Simulation summary

According to EAM (force field), Co3Ag in I4/mmm has a bulk modulus B of 160 GPa. According to GGA-PBE, Zn4ZrP2As2 in P4/mmm has a bulk modulus B of 76 GPa. At the GGA-PBEsol level, Si5Ge3 in P-43m shows a bulk modulus B of 84 GPa. At the PET-OMat-S+D3(BJ) (machine-learned potential) level, WMoS2Se2 in Pm shows a bulk modulus B of 61 GPa. At the MEAM (force field) level, CrFe2 in Fmmm (remark: not the ground state) shows a bulk modulus B of 185 GPa. According to MACE-MPA-0 (machine-learned potential), Cd2Zn2SSe3 in Pm has a bulk modulus B of 49 GPa. According to rVV10, MgSn5O6 in Pmm2 has a bulk modulus B of 35 GPa. According to PET-OMAD-S (machine-learned potential), Y2ZnSe4 in Fd-3m has a bulk modulus B of 57 GPa.